Computed values

1. CsKAs2O6 (No. 5): DD-r²SCANH with spin-orbit coupling difference between the lowest direct and fundamental band gaps (E_dir − Eg) in DD-r2SCANH 0.18 eV
2. Li2LuScO4 (No. 13): DD-r²SCANH with spin-orbit coupling difference between the lowest direct and fundamental band gaps (E_dir − Eg) in DD-r2SCANH 0.00 eV